Mg₅CdO₆ (space group C2/m), Cd self-interstitial, growth conditions most conducive to defect formation / r²SCAN with HSE06 band edges / charge-state +2 formation energy (EF at the VB maximum) 3.03 eV / charge-state 0 formation energy (EF at the VB maximum) 10.80 eV / charge-state -1 formation energy (EF at the VB maximum) 15.80 eV
monoclinic InTaO₄, substitutional Ti impurity at the Ta site, growth conditions most conducive to defect formation / r²SCAN with HSE06 band edges / formation energy with the Fermi level at midgap 0.29 eV
TaPt3 (space group Pmmn), (010) surface, ending in half a plane of TaPt over 2 Pt / r²SCAN / outward shift δz of outer Ta atoms with respect to mid-slab -0.30 angstrom / outward shift δz of outer Pt atoms with respect to mid-slab -0.04 angstrom
B3 BeTe / r²SCAN / calculated SOC-corrected minimum direct gap 3.72 eV [observed: smallest direct gap 4.1 eV (zinc blende, 300 K, optical reflection)]
GdCuO2 (space group P63/mmc), (10-12) surface, ending in half a plane of O over half a plane of O and CuO, from the bulk band edges / r²SCAN / E_vac − E_CBM 2.03 eV
MoNiP₈ (space group P3̄1c), (101̄0) surface plane, MoP₄ termination above 2 P / r²SCAN / outward shift δz of outer P atoms with respect to mid-slab -0.10 angstrom / outward shift δz of outer Mo atoms with respect to mid-slab -0.26 angstrom
SrHg₃ (space group P6₃/mmc), (101̄0) surface plane, 2 Hg termination above Hg / r²SCAN / surface energy σ 0.49 J/m2
Au₃ScO₆ (space group P1̄), substitutional Cl impurity at the O site, atomic position 2i: 0.24, 0.69, 0.15 / DD-RSH-CAM / (+/0) thermodynamic transition level above the valence band edge 2.21 eV / (+/0) thermodynamic transition level below the conduction band edge 1.15 eV / (0/-) thermodynamic transition level above the valence band edge 3.28 eV / (0/-) thermodynamic transition level below the conduction band edge 0.08 eV